First-principles data

Within r²SCAN+rVV10, K3P4F3 (#10) is found to have a formation energy of -1.72 eV/atom.

Within r²SCAN+rVV10, K2TiF6 (#164) is found to have a formation energy of -3.58 eV/atom.

NaAgSe (#63) was studied in HSE06, where its formation energy equals -0.68 eV/atom.

CaHg6Cl8 (#148) was studied in r²SCAN+rVV10, where its formation energy equals -1.01 eV/atom.

BaPb(CO3)2 (#6) was studied in r²SCAN, where its formation energy equals -1.95 eV/atom.

Within r²SCAN, La4PdTl12 (#139) is found to have a formation energy of -0.39 eV/atom.

Sn2P2S6 (Pc) was studied in r²SCAN+rVV10, where its formation energy equals -0.43 eV/atom.

Within r²SCAN, V2O5 (#5) is found to have a formation energy of -2.44 eV/atom. As measured, V2O5 (Pmmn) has a formation enthalpy of -370.6 kcal/mol (298.15 K).

KTlWO4 (#19) was studied in r²SCAN+rVV10, where its formation energy equals -2.08 eV/atom.

Re2Pt (#62) was studied in r²SCAN, where its formation energy equals -0.17 eV/atom.

BaPbLaF7 (#44) was studied in r²SCAN, where its formation energy equals -3.77 eV/atom.

Within vdW-DF-cx, TlSbS2 (#166) is found to have a formation energy of -0.36 eV/atom.

AcTe3S (#11) was studied in r²SCAN+rVV10, where its formation energy equals -1.19 eV/atom.

AcNbO3 (Pm-3m) was studied in r²SCAN, where its formation energy equals -2.99 eV/atom.

BaPbF6 (#12) was studied in r²SCAN+rVV10, where its formation energy equals -2.98 eV/atom.

Within r²SCAN+rVV10, AsSeI (#33) is found to have a formation energy of -0.18 eV/atom.